Compound  Symmetry  Case  Functional  Density of states within about 0.4 eV of the Fermi energy [states/eV per atom]
Ba2Pd4ZnAs3  P-4m2  Au substituting for Pd (site 2 of 3), 1 in 16  r2SCAN+SOC  0.458
Y₂Pt₉Ag  P4/mmm  -  HISS  0.609